Simulation summary

Task: estimate the r2SCAN meta-GGA result for TmBe13 (space group Fm-3c).
Answer: Tm 5d electron count per atom (filled states) 2.0 and DOS-weighted average of E − EF over occupied Tm 5d states -2.59 eV

Task: estimate the r2SCAN meta-GGA result for V₁₂MoSn₃ (space group Pmmm).
Answer: V 3d electron count per atom (filled states) 4.0, DOS-weighted average of E − EF over occupied V 3d states -1.44 eV, Mo 4d electron count per atom (filled states) 5.4, DOS-weighted average of E − EF over occupied Mo 4d states -2.28 eV, Sn 5s electron count per atom (filled states) 1.3 and DOS-weighted average of E − EF over occupied Sn 5s states -8.57 eV